Simulation summary

## V_O + 1H defect complex in a-InGaZnO₄ (3 K/ps quench), mean over 3 sites with 1 In + 1 Ga + 2 Zn around the site
HSE06 results
remark: a learned potential made the glass; not checked against measurements
reaction energy per H of filling the vacancy from H2 gas (negative if favourable) (charge 0 when empty and +1 when filled, Fermi level at the conduction band minimum): -0.54 eV
reaction energy per H of filling the vacancy from H2 gas (negative if favourable) (charge +2 when empty and +1 when filled, Fermi level at the conduction band minimum): -0.40 eV